compound, symmetry, system, method, remark, result
6-cation-layer unsupported (101) slab of anatase TiO2 (space group I41/amd), -, "2×1 cell, bare, doped with 2 In for Ti and 1 O vacancy per 39 Å² cell, dopants in the second cation layer", PBEsol on r²SCAN+rVV10 geometries, the same calculation in r2SCAN+rVV10 missed its lab check, "In segregation energy relative to the film center, negative when favorable -0.018 eV per In"
Ti3SiC2, "P63/mmc, No. 194", "In-on-Ti substitution, the lowest of the inequivalent sites", optB86b-vdW on r²SCAN geometries, not checked against measurements, solution energy of In relative to bulk In and bulk Ti 4.56 eV